Calculated properties

PBE run on ordered SrHf0.5Zr0.5O3 (P2_1/c) finished: magnetization M = 0.00 μ_B/atom
r2SCAN+U run on Sr2NiMnO6 (Fm-3m) finished: magnetization M = 0.30 μ_B/atom
r²SCAN run on elpasolite Rb2KScF6 finished: magnetization M = 0.00 μ_B/atom
r2SCAN+U run on VWO4 (I4_1md) finished: magnetization M = 0.50 μ_B/atom
r2SCAN+U run on KTi2F7 (C2) finished: magnetization M = 0.00 μ_B/atom
r2SCAN+rVV10 run on Cr2CClF (P3m1) finished: magnetization M = 0.00 μ_B/atom
PBE run on Ti3TaSn2B4 (P-6m2) finished: magnetization M = 0.00 μ_B/atom
r2SCAN+rVV10 run on BaAgO2Cl (Cmcm) finished: magnetization M = 0.00 μ_B/atom
r²SCAN run on Ba3MnN3 (P6_3/m) finished: magnetization M = 0.00 μ_B/atom
r²SCAN run on EuPt2H6 (P4/mmm) finished: magnetization M = 0.00 μ_B/atom
PBE run on LiTa2WB6 (Amm2) finished: magnetization M = 0.00 μ_B/atom
r2SCAN+U run on Rb2KFeF5 (Pmm2) finished: magnetization M = 0.00 μ_B/atom
r²SCAN run on K2AgSbS4 (I-4) finished: magnetization M = 0.00 μ_B/atom
r²SCAN run on RbPrO2 (R-3m) (remark: 4f moments left out) finished: magnetization M = 0.00 μ_B/atom
r2SCAN+rVV10 run on Zn4TlAs3 (R-3m) finished: magnetization M = 0.00 μ_B/atom
HSE06+D3 run on Cu3I2Cl (Cmc2_1) finished: magnetization M = 0.00 μ_B/atom
r²SCAN run on Hf2TaN3 (P6_3/mmc) finished: magnetization M = 0.00 μ_B/atom
PBE run on LiScPdSn (F-43m) finished: magnetization M = 0.00 μ_B/atom
r2SCAN+rVV10 run on Ba3O2Cl2 (Pnma) finished: magnetization M = 0.00 μ_B/atom
r²SCAN run on tetragonal RbCrF3 perovskite finished: magnetization M = 0.00 μ_B/atom
r2SCAN+U run on NaV4O8 (P2_1/c) (remark: the magnetic order is undecided) finished: magnetization M = 0.38 μ_B/atom
r²SCAN run on SrPaCu10 (R3m) (remark: the magnetic order is undecided) finished: magnetization M = 0.02 μ_B/atom
r2SCAN+rVV10 run on TaO2F (P2_1/c) finished: magnetization M = 0.00 μ_B/atom
r2SCAN+U run on Ba2CaUO6 (Fm-3m) finished: magnetization M = 0.00 μ_B/atom